compound, space group, case, theory, remark, isotropic ¹¹B hyperfine coupling constant [MHz], ¹¹B anisotropic hyperfine constant b (A∥ = a + 2b) [MHz]
boron nitride (BN), F-43m, "point defect Si_B, charge 0, spin 1/2, about C3v symmetry, nucleus: B with 4 N at 1.54 to 1.58 Å, 2.62 Å from the atom with the most spin, mean of 3 alike", r2SCAN on HSE06 geometries, this charge is never the stable one; the cell is far too small for this state; in a test radical the isotropic part was over 25% off the all-electron value, 1.38, 0.74